compound  space group  system  theory  result
delafossite AgTaN2  R-3m  -  HSE06+D3  mean atomic volume 13 Å³ per atom
Cs3Nb2Cl15  P-1  -  hybrid DFT (HSE06)  theoretical minimum direct band gap 3.04 eV
Cs4Te2Se3S  P1  -  DFT (r2SCAN)  optical dielectric constant calculated with r2SCAN 5.42
NiPdSb2  P-3m1  element: Sb  r2SCAN+rVV10, harmonic  minimum optical phonon frequency at q = 0 (r2SCAN, imaginary given as negative) 103 cm⁻¹; r2SCAN wavenumber of the highest optical mode at Γ excluding the non-analytical term 227 cm⁻¹; lowest cell-doubling phonon frequency (r2SCAN, negative if imaginary) 66 cm⁻¹; largest imaginary phonon frequency (r2SCAN, given as negative, 0 if none) 0 cm⁻¹; maximum phonon wavenumber at the r2SCAN level 244 cm⁻¹; mode-averaged phonon frequency ω_avg from the r2SCAN meta-GGA 137 cm⁻¹